With LDA, we obtain for wurtzite AlN with In on 4.17% of the cation sites and Gd on 4.17% of the cation sites (stress-free, one quasi-random Al44In2Gd2N48 cell, uniform polarization reversal through the layered hexagonal structure) (remark: not checked against measurements) a switching barrier Eb of 212.5 meV per formula unit, an energy of the polarization-reversed state with respect to the starting state, for a fixed dopant arrangement of 2.1 meV per formula unit and a Ps = ΔP/2 along the c axis of 131.1 μC cm⁻².
With HSE06 on r2SCAN+rVV10 geometries, we obtain for polar orthorhombic ZrO2 (space group 29) with cation-site La at 6.25% and compensating O vacancies on 1.56% of the O sublattice ((111) epitaxial film, biaxial strain of 0%, alloy modelled by one Zr30La2O63 SQS, spatially uniform switching via a tetragonal structure) (remark: not checked against measurements) a switching barrier Eb of 45.3 meV per formula unit.
Calculations on ZnO:S (wurtzite, 8.33% of anion sites substituted) (zero stress, Zn48O44S4 supercell, lowest-energy unconstrained polarization switching path found for 48 formula units) with HSE06 on r2SCAN+rVV10 geometries (remark: not checked against measurements) yield a switching barrier Eb of 55.8 meV per formula unit.
With r2SCAN, we obtain for wurtzite AlN with Mg on 8.33% of the cation sites and Zr on 8.33% of the cation sites ((0001) film at -1% biaxial strain, one quasi-random Al40Mg4Zr4N48 cell, lowest unconstrained path found for polarization reversal in 48 formula units) (remark: not checked against measurements) a switching barrier Eb of 79.9 meV per formula unit.
With r2SCAN, we obtain for Y-substituted wurtzite AlN (8.33% cation-site substitution) ((0001) epitaxial film, biaxial strain of -3%, alloy modelled by one Al44Y4N48 SQS, spatially uniform P reversal passing through hexagonal BN-like layers) (remark: not checked against measurements) a switching barrier Eb of 614.9 meV per formula unit and an energy of the polarization-reversed state with respect to the starting state, for a fixed dopant arrangement of 0.8 meV per formula unit.
Calculations on polar orthorhombic (Pca21) ZrO2 with Ca on 3.12% of the cation sites, compensating vacancies on 1.56% of the O sites and uncompensated vacancies on 3.12% of the O sites (stress-free, one quasi-random Zr31CaO61 cell, uniform polarization reversal with oxygen crossing the cation planes, through Pbcm) with PBEsol (remark: not checked against measurements) yield a switching barrier Eb of 126.6 meV per formula unit, an energy of the polarization-reversed state with respect to the starting state, for a fixed dopant arrangement of 10.9 meV per formula unit and a Ps = ΔP/2 along the c axis of 64.9 μC cm⁻².
Calculations on wz-AlN:Zn,Si with 16.7% Zn and 16.7% Si as percentages of all cation sites ((0001) epitaxial film, biaxial strain of -3%, alloy modelled by one Al32Zn8Si8N48 SQS, spatially uniform P reversal passing through hexagonal BN-like layers) with r2SCAN+rVV10 (remark: not checked against measurements) yield a switching barrier Eb of 689.5 meV per formula unit, an energy of the polarization-reversed state with respect to the starting state, for a fixed dopant arrangement of 0.3 meV per formula unit and a Ps = ΔP/2 along the c axis of 152.4 μC cm⁻².
Calculations on wz-Al0.75Sc0.25N:Mg,Zr with 8.33% Mg and 8.33% Zr as percentages of all cation sites (zero stress, single Al28Sc12Zr4Mg4N48 SQS, lowest-energy unconstrained switching path found, 48 f.u. reversed) with PBEsol (remark: not checked against measurements) yield a switching barrier Eb of 18.8 meV per formula unit.
With PBEsol, we obtain for polar orthorhombic (Pca21) Hf0.5Zr0.5O2 with Ba on 6.25% of the cation sites and W on 6.25% of the cation sites (stress-free, one quasi-random Hf14Zr14Ba2W2O64 cell, uniform polarization reversal through the tetragonal structure) (remark: not checked against measurements; the tetragonal structure is distorted) a switching barrier Eb of 14.5 meV per formula unit, an energy of the polarization-reversed state with respect to the starting state, for a fixed dopant arrangement of -15.2 meV per formula unit and a Ps = ΔP/2 along the c axis of 45.9 μC cm⁻².
With r2SCAN+rVV10, we obtain for Hf0.5Zr0.5O2:(Sr,W) in the polar Pca2₁ phase, on 6.25% and 6.25% of cation sites respectively (zero stress, single Hf14Zr14Sr2W2O64 SQS, lowest-energy unconstrained switching path found, 32 f.u. reversed) (remark: not checked against measurements) a switching barrier Eb of 13.0 meV per formula unit.
With r2SCAN+rVV10, we obtain for polar orthorhombic HfO2 (space group 29) with cation-site Lu at 6.25% and compensating O vacancies on 1.56% of the O sublattice ((111) film, equibiaxial strain 0%, one SQS realization (Hf30Lu2O63), lowest unconstrained path found for polarization switching in 32 f.u.) (remark: not checked against measurements) a switching barrier Eb of 48.0 meV per formula unit.
Calculations on Ce-doped polar orthorhombic Hf0.5Zr0.5O2 (Pca2₁) with Ce on 12.5% of cation sites (biaxially strained (+2%) (001) film, single Hf14Zr14Ce4O64 SQS, coherent polarization reversal, O-crossing path through Pbcm (cation planes traversed)) with r2SCAN (remark: not checked against measurements) yield a switching barrier Eb of 171.2 meV per formula unit, an energy of the polarization-reversed state with respect to the starting state, for a fixed dopant arrangement of 0.0 meV per formula unit and a Ps = ΔP/2 along the c axis of 76.0 μC cm⁻².
With LDA, we obtain for polar orthorhombic (Pca21) HfO2 with Y on 6.25% of the cation sites and compensating vacancies on 1.56% of the O sites ((001) film at 0% biaxial strain, one quasi-random Hf30Y2O63 cell, uniform polarization reversal with oxygen crossing the cation planes, through Pbcm) (remark: not checked against measurements) a switching barrier Eb of 164.8 meV per formula unit, an energy of the polarization-reversed state with respect to the starting state, for a fixed dopant arrangement of 2.8 meV per formula unit and a Ps = ΔP/2 along the c axis of 67.0 μC cm⁻².
With LDA, we obtain for polar orthorhombic ZrO2 (space group 29) with cation-site Be at 3.12% and compensating O vacancies on 1.56% of the O sublattice ((001) layer under equibiaxial strain of -2%, one Zr31BeO63 special quasi-random cell, domain-wall-free switching with interchange of spacer and polar sublayers) (remark: not checked against measurements) a switching barrier Eb of 15.3 meV per formula unit, an energy of the polarization-reversed state with respect to the starting state, for a fixed dopant arrangement of -12.6 meV per formula unit and a Ps = ΔP/2 along the c axis of 52.9 μC cm⁻².
Calculations on non-centrosymmetric orthorhombic ZrO2 (Pca2_1) with a cation-site Al fraction of 12.5%, a compensating O-site vacancy fraction of 3.12% and the dopants filling neighbouring cation sheets one at a time perpendicular to the a direction (polarization flipped uniformly in a stress-free Zr28Al4O62 cell, polar layers and nonpolar spacers trading roles) with HSE06 on r2SCAN+rVV10 geometries (remark: not checked against measurements; the polar phase is strongly distorted) yield a switching barrier Eb of 42.6 meV per formula unit.
Calculations on wz-AlN:Ga,Lu with 12.5% Ga and 12.5% Lu as percentages of all cation sites (σ = 0, Al36Ga6Lu6N48 SQS (one configuration), homogeneous P reversal, wurtzite → h-BN-like → inverted wurtzite) with LDA (remark: not checked against measurements) yield a switching barrier Eb of 193.1 meV per formula unit, an energy of the polarization-reversed state with respect to the starting state, for a fixed dopant arrangement of -1.2 meV per formula unit and a Ps = ΔP/2 along the c axis of 127.8 μC cm⁻².